## ordered Hf0.5Zr0.5O2 (space group P-1), silicon-on-hafnium substitution, an ordered alloy
r2SCAN meta-GGA results
shortest Si–O bond length, q = 0: 1.65 angstrom
Si dopant offset from the lattice site at q = 0: 0.53 angstrom
shortest Si–O bond length, q = -1: 1.68 angstrom
Si dopant offset from the lattice site at q = -1: 0.58 angstrom
shortest Si–O bond length, q = -2: 1.77 angstrom
Si dopant offset from the lattice site at q = -2: 0.49 angstrom

## alpha-TeO2 (space group P41212), silicon-on-tellurium substitution
HSE06 hybrid DFT results
shortest Si–O bond length, q = 0: 1.61 angstrom
Si dopant offset from the lattice site at q = 0: 0.53 angstrom
shortest Si–O bond length, q = -2: 1.54 angstrom
Si dopant offset from the lattice site at q = -2: 0.51 angstrom